{"formula": "oxidative attack of H2O2 on the Si–Si bond of SiH2(OH)–SiH2F (a cluster representing silicon) in water", "case": "3 further explicit waters, etchant at 1 mol/L, multistep oxidation", "xc": "ωB97M-V/SMD//B3LYP-D4", "remark": "this method missed its lab check; the change with temperature is unreliable", "Δ‡G at 80 °C (greatest increase from the reactants or any preceding local minimum) [kJ/mol]": 79.0, "log10(k_Eyring/s⁻¹) per bond at 80 °C with 1 mol/L etchant": 1.2}
{"formula": "capture of a free electron by vapor-phase SiH2(CF3) with dissociation to SiH2⁻ + CF3", "xc": "PBE0-D3(BJ)//ωB97X-D3(BJ)", "remark": "not checked against measurements", "thermochemical threshold at 0 K [eV]": 1.44}
{"formula": "PtSe2 monolayer on a polar CuInP2Se6 monolayer", "case": "√3×√3 on 1×1 cells, rotated by 30°, the polar layer strained to fit, as the polar layer's dipole switches from away from PtSe2 to toward it", "xc": "HSE06 on r2SCAN+rVV10 geometries", "remark": "not checked against measurements", "variation of the valence band offset (VBO), taken as the edge of PtSe2 minus that of the polar layer [eV]": -0.294, "change in conduction band offset (PtSe2 CBM minus polar-layer CBM) [eV]": -0.368, "average ESP shift at PtSe2 sites relative to polar-layer sites [V]": 0.315}
{"formula": "gas-phase reaction Al(CH3CH(CH3)O)(CH3)2 + SiH(OSiH3)3 → Al(Si(OSiH3)3)(CH3)2 + CH3CH(CH3)OH", "case": "second reactant: a molecular model of a hydride; surface modeled: silica", "xc": "ωB97M-V//ωB97X-D3(BJ)", "remark": "not checked against measurements; another of the model's groups binds in the highest saddle, which may lie too low", "ΔHTS (298 K, singlet, step 1 of 2, vs. separated reactants) [kJ/mol]": 67.9}
{"formula": "OH-covered wurtzite CoO(0001) (5.7 bridging OH/nm²) as a model for the native oxide on Co", "case": "tricarbonyl(trimethylenemethane)ruthenium adsorbed on a full inhibitor layer of acetic acid (bound by AcOH + OH* → C2H3O2* + H2O; 5.7 per nm²), 1.40 nm² cell, gas at 10 Pa", "xc": "transition-state theory on r2SCAN+rVV10", "remark": "not checked against measurements; with estimated vibrations", "lg θeq for molecular adsorption at 250 °C, with no reactions considered": -10.4}
{"formula": "amorphous In2O3", "case": "O atom (bonded to 3 In; 3.82 Å from the defect) at interstitial H (charge -1; as a hydroxyl; nearest metals In at 2.6 Å, In at 2.7 Å, In at 3.0 Å, In at 3.1 Å and In at 3.2 Å)", "xc": "r2SCAN", "remark": "such values missed their lab check; a learned potential made the glass; it may ionize in a larger cell; metals trap two of the electrons, and in HSE06 such forms are almost never as stable as charge +1; includes a lasting rearrangement of the glass", "¹⁷O quadrupolar coupling constant C_Q [MHz]": 4.91, "EFG asymmetry parameter η": 0.16}
{"formula": "wurtzite GaN", "sg": "P63mc, hexagonal", "case": "Li at the Ga position next to Ca at the Ga position (LiGa–CaGa), charge -2, Cs symmetry, local vibrational mode: the highest of 5 found about its light atoms, mainly a stretch of N-Li, in a phonon gap", "xc": "r2SCAN", "remark": "its lab check passed, but had no case like this; the defect has a further local mode, which wasn't calculated; further local modes may be missing", "harmonic frequency shift on replacing the defect's ⁷Li with ⁶Li [1/cm]": 5.9, "ν_harm(¹⁵N) − ν_harm(¹⁴N) for substitution of one N at a distance of 2.02 Å from the defect Li [1/cm]": -6.9}
{"formula": "the reaction NH3* + O* → NH2* + OH* on Al-terminated θ-CuAl2(001)", "xc": "r2SCAN+rVV10//rev-vdW-DF2", "remark": "the same calculation in rev-vdW-DF2 missed its lab check", "activation energy Ea (reference: reactants adsorbed separately) [eV]": 0.80}
{"formula": "Pd4SrB", "sg": "Pnma, orthorhombic", "case": "r2SCAN structure, axes b < a < c", "xc": "r2SCAN", "⟨vF⟩ [×10⁵ m/s]": 5.30}
{"formula": "WHCp adsorbed on W(110)", "xc": "rev-vdW-DF2", "shortest adsorbate-surface W-W bond length [angstrom]": 2.58, "nearest surface W distance from adsorbate H [angstrom]": 1.91, "longest W–C bond in the adsorbed species [angstrom]": 2.38, "d_max(C-C) within the adsorbate [angstrom]": 1.43, "W-H bond length of the adsorbed species [angstrom]": 1.83}
{"formula": "the gas-phase reaction GaH2(tBu) → GaH3 + Me2C=CH2", "xc": "transition-state theory on CCSD(T)//PBE0-D3(BJ)", "remark": "not checked against measurements", "lg(k∞/s⁻¹) at T = 200 °C": -3.2, "lg(k∞/s⁻¹) at T = 300 °C": -0.5, "lg(k∞/s⁻¹) at T = 400 °C": 1.4}
{"formula": "HfO2(-111) (monoclinic, chlorinated surface, 9.2 Cl/nm²)", "case": "reaction Hf* + 4 Cl* + Hacac(g) → Hf vacancy + HfCl3(acac)(g) + HCl(g) at a top Hf atom (originally bonded to 4 O and 3 Cl), 1.31 nm² cell", "xc": "HSE06-D3(BJ)//r2SCAN+rVV10", "remark": "r2SCAN+rVV10 missed its lab check on which materials etch; includes the strain of a crowded layer; may include a rearrangement of the surface", "net reaction energy per atom removed [eV]": 1.48}